PBEsol run on Ca₂SnS₂O₂ in Pbam (remark: doubtful: the cell and its end members may not have kept one structure) finished: alloy formation enthalpy from the Pbam parent compounds Ca₂SnO₄ and Ca₂SnS₄ = 189.6 meV/atom